| Crystal | Symmetry | System | Functional | Density of states within about 0.4 eV of the Fermi level [states/eV per atom] |
|---|---|---|---|---|
| Cu3Mg4Rh | P4/mmm | neutral hydrogen interstitial, supercell of 32 atoms | HISS | 0.300 |